With rev-vdW-DF2, we obtain for Na adatom on a freestanding 2H-WS2 monolayer (remark: depends on the cell's size; not checked against measurements) a binding energy of the free neutral atom to the sheet (positive if bound) of 0.95 eV.